First-principles data

4H-SiC, fluorine-on-carbon substitution, 4H polytype, hexagonal (h) C site, neutral, 1 unpaired electron, F relaxed off the site, averaged over directions | HSE06 (partly with r2SCAN force constants) + T-matrix and Boltzmann transport (remark: the same calculation in r2SCAN missed its lab check; leaves out scattering by the defect's spin or reorientation; may not be converged in the phonon mesh; from a small supercell, whose images affect the defect strongly; rough, as a distortion around the defect is nearly unstable) | defect concentration at which κ$_{latt}$(300 K) is 10% below its defect-free value: 1.5e+18 cm⁻³ | defect concentration at which κ$_{latt}$(300 K) is 50% below its defect-free value: 3.2e+19 cm⁻³